Computed values

Task: estimate the HSE result for AlB$_2$As$_2$Sb [Imm2].
Answer: density of states within about 0.2 eV of the Fermi level 0.047 states/eV per atom